Computed values

Formula & Space group & Case & Method & Result \\
\hline
AlMoNbW & No. 99 & on the lattice of TiNbMoAl & PBEsol & out-of-plane (c-axis) ρλ product 10.88 10⁻¹⁶ Ω m² \\
NbRb₂O₃F & No. 107 & - & PBEsol & average high-frequency dielectric constant 3.842; isotropically averaged refractive index n(λ → ∞) 1.960; birefringence (n_e − n_o) -0.349 \\